Simulation summary

With HSE06 with spin–orbit coupling, we obtain for electrons in CsH2AsO4 (Fdd2) a peak τ-scaled power factor σS²/τ at 300 K of 2.9 ×10¹⁰ W/(m K² s), a peak τ-scaled power factor σS²/τ at 600 K of 8.0 ×10¹⁰ W/(m K² s) and a peak τ-scaled power factor σS²/τ at 900 K of 14 ×10¹⁰ W/(m K² s).
Calculations on holes in BiMg$_{2}$SbSr (P3m1, #156) with r²SCAN with spin–orbit coupling (remark: The undoped crystal's own electrons and holes change the coefficient by 10 μV/K or more up to 10¹⁸ per cm³ at 900 K, and the second set's often at heavier doping and lower temperature too. Those values hang on the gap, and on giving electrons and holes the same relaxation time. r2SCAN usually makes a gap too narrow. HSE06 gives these bands a gap of 0.86 eV) yield a max. power factor/τ (Seebeck magnitude ≥ 100 μV/K, T = 300 K) of 3.9 ×10¹⁰ W/(m K² s).
With HSE06 with spin–orbit coupling, we obtain for electron transport in C$_{6}$Cd$_{2}$N$_{6}$Ru (P$\bar{3}$1m, #162) a peak τ-scaled power factor σS²/τ at 300 K of 8.9 ×10¹⁰ W/(m K² s), a peak τ-scaled power factor σS²/τ at 600 K of 20 ×10¹⁰ W/(m K² s) and a peak τ-scaled power factor σS²/τ at 900 K of 31 ×10¹⁰ W/(m K² s).
With HSE06 with spin–orbit coupling, we obtain for holes in Zn2TeSe (Cm) a max. power factor/τ (Seebeck magnitude ≥ 100 μV/K, T = 300 K) of 4.2 ×10¹⁰ W/(m K² s).